Simulation summary

crystal  space group  theory  V/N [A^3/atom]
K2AuH  R-3m  HSE06  30.7